Task: estimate the DFT (PBEsol) result for the IrNi5Zn6(010) surface (No. 65) (slab thickness = 18.3 Å).
Answer: mean density of states in a window of roughly ±0.2 eV centred on E_F 0.422 states/eV per atom

Task: estimate the PBEsol+DMFT result for Zn_Mn (next to 4 Co and 4 Mn) in inverse Heusler Mn2CoGa (No. 216) (1/16 substitution).
Answer: largest long-lived d-shell local moment in the paramagnetic state 2.641 Bohr magnetons and maximum equal-time d-shell moment 3.021 Bohr magnetons